* HfVSnS6 (Cm): PBEsol total magnetic moment per atom 0.11 μB/atom
* Al2Co6Fe3In (Immm): r2SCAN+rVV10 total magnetic moment per atom 1.29 μB/atom